First-principles data

- triclinic C10H8CoN6O4S2 (P-1): r2SCAN+rVV10 (remark: without LO-TO splitting) highest zone-center phonon frequency 3226 cm⁻¹
- Pb2GdAl3O8 (Pn-3m): DFT-r2SCAN (remark: has imaginary modes; without LO-TO splitting) highest zone-center phonon frequency 992 cm⁻¹
- Tl6SCl4 (P4/mnc): r2SCAN+rVV10 (remark: without LO-TO splitting) highest zone-center phonon frequency 202 cm⁻¹
- TbScO3 (Pnma): DFT-r2SCAN (remark: without LO-TO splitting) highest zone-center phonon frequency 669 cm⁻¹
- triclinic PtCoSr2O6 (P-1): r2SCAN+U (remark: has imaginary modes; without LO-TO splitting) highest zone-center phonon frequency 709 cm⁻¹
- hexagonal SrOHCl (P63mc): DFT-r2SCAN (remark: without LO-TO splitting) highest zone-center phonon frequency 3768 cm⁻¹
- orthorhombic PdBaP2O7 (Pnma): DFT-r2SCAN (remark: has imaginary modes; without LO-TO splitting) highest zone-center phonon frequency 1238 cm⁻¹
- Sc2Se2S (C2/m): DFT-r2SCAN (remark: without LO-TO splitting) highest zone-center phonon frequency 322 cm⁻¹
- ZrTe3O8 (Ia-3): DFT-r2SCAN (remark: has imaginary modes; without LO-TO splitting) highest zone-center phonon frequency 874 cm⁻¹
- monoclinic NbO2 (P21/c): DFT-r2SCAN (remark: without LO-TO splitting) highest zone-center phonon frequency 769 cm⁻¹
- cubic BiPdLa (F-43m): r2SCAN+rVV10 (remark: without LO-TO splitting) highest zone-center phonon frequency 130 cm⁻¹
- monoclinic Nb3CaO8 (Cm): PBEsol+U (remark: without LO-TO splitting) highest zone-center phonon frequency 909 cm⁻¹
- trigonal IrMgLaO6 (P312): DFT-r2SCAN (remark: has imaginary modes; without LO-TO splitting) highest zone-center phonon frequency 759 cm⁻¹
- monoclinic NdP5 (P21/m): DFT-r2SCAN (remark: without LO-TO splitting) highest zone-center phonon frequency 501 cm⁻¹
- AuS (C2/m): r2SCAN+rVV10 (remark: without LO-TO splitting) highest zone-center phonon frequency 355 cm⁻¹
- tetragonal TiNdLiO4 (P4/nmm): DFT-r2SCAN (remark: without LO-TO splitting) highest zone-center phonon frequency 854 cm⁻¹
- monoclinic Sc3PdAg3O8 (C2/m): DFT-r2SCAN (remark: without LO-TO splitting) highest zone-center phonon frequency 608 cm⁻¹
- tetragonal CoAg5F8 (I-4): r2SCAN+U (remark: has imaginary modes; without LO-TO splitting) highest zone-center phonon frequency 391 cm⁻¹
- LuInO3 (Pnma): DFT-r2SCAN (remark: has imaginary modes; without LO-TO splitting) highest zone-center phonon frequency 646 cm⁻¹
- orthorhombic MnMg3Se4 (Pmn21): r2SCAN+rVV10 (remark: without LO-TO splitting) highest zone-center phonon frequency 306 cm⁻¹
- monoclinic CaLaO4 (Cm): DFT-r2SCAN (remark: without LO-TO splitting) highest zone-center phonon frequency 1137 cm⁻¹
- B1 YN: DFT-r2SCAN (remark: without LO-TO splitting) highest zone-center phonon frequency 192 cm⁻¹
- zavaritskite (BiOF) (P4/nmm): DFT-r2SCAN (remark: without LO-TO splitting) highest zone-center phonon frequency 476 cm⁻¹
- Ca3Al2N4 (C2/c): DFT-r2SCAN (remark: without LO-TO splitting) highest zone-center phonon frequency 760 cm⁻¹